Calculated properties

Compound; Case; Functional; Remark; Arrhenius activation energy of molecular desorption (400 °C) [eV]; Log10 of the rate constant of molecular desorption in s⁻¹ (250 °C); Log10 of the rate constant of molecular desorption in s⁻¹ (400 °C); Log10 of the rate constant of molecular desorption in s⁻¹ (550 °C)
a-SiO2 slab with 4.1 surface OH per nm²; "MoCl5 adsorbed on a full inhibitor layer of pivalic acid (bound by tBuCOOH + OH* → C5H9O2* + H2O; 2.8 per nm²), simulation cell cross-section 1.45 nm²"; transition-state theory on optB88-vdW//r2SCAN+rVV10; "not checked against measurements; one patch of a glass that a learned potential made; the slab has a lower form; with estimated vibrations"; 1.05; 7.4; 9.7; 11.1